At the PET-OMat-S (machine-learned potential) level, a freestanding sheet of CrVBr6 shows a formation energy per atom of -1.01 eV per atom.

At the MACE-MPA-0 (machine-learned potential) level, antimony trisulfide (No. 62) (remark: doubtful: it includes the strain energy of another functional's geometry) shows a formation energy per atom of -0.24 eV per atom. In experiments on it, the formation enthalpy is -36 kcal/mol, or -0.312 eV/atom (298 K).

At the MS2 level, chalcopyrite copper aluminum diselenide (remark: doubtful: it includes the strain energy of another functional's geometry) shows a formation energy per atom of -0.63 eV per atom.

At the r²SCAN level, B1 niobium carbide shows a formation energy per atom of -0.70 eV per atom. Experiment gives NbC (Fm-3m) a formation enthalpy of -33.2 kcal/mol (298 K).

At the LDA level, chalcopyrite copper gallium diselenide (remark: doubtful: it includes the strain energy of another functional's geometry) shows a formation energy per atom of -0.44 eV per atom. As measured, it has a formation enthalpy of -316.6 kJ/mol, or -0.8203 eV/atom.

At the r2SCAN+rVV10 level, HfTeS2 (No. 11) (remark: doubtful: it includes the strain energy of another functional's geometry) shows a formation energy per atom of -1.27 eV per atom.

According to PBEsol, Sb2MnFeO6 (No. 146) (remark: not the ground state) has a formation energy per atom of -1.36 eV per atom.

According to r²SCAN, YP2 (No. 62) has a formation energy per atom of -1.06 eV per atom.

According to PBE, LaGdO2S (P3m1) has a formation energy per atom of -3.16 eV per atom.

According to SevenNet-0 (machine-learned potential), cobalt(II) selenide (No. 194) has a formation energy per atom of -0.16 eV per atom. In experiments on CoSe (P63/mmc), the formation enthalpy is -14.6 kcal/mol, or -0.317 eV/atom (298 K).

At the PET-OMat-S (machine-learned potential) level, a freestanding sheet of Sn2Hf2SeS3Te4 shows a formation energy per atom of -0.63 eV per atom.

At the r²SCAN level, Na2K2PCl (No. 31) (remark: doubtful: it includes the strain energy of another functional's geometry) shows a formation energy per atom of -0.95 eV per atom.

At the PBE level, RbK2CsI2Br2 (No. 119) shows a formation energy per atom of -1.70 eV per atom.

At the PET-OMat-S (machine-learned potential) level, SrRu2As2 (I4/mmm) shows a formation energy per atom of -0.64 eV per atom.

At the PET-MAD-S 1.6 (machine-learned potential) level, Al2InScN4 (No. 74) shows a formation energy per atom of -1.18 eV per atom.

According to PBE, ordered Cd0.8Hg0.2Te (No. 44) has a formation energy per atom of -0.39 eV per atom.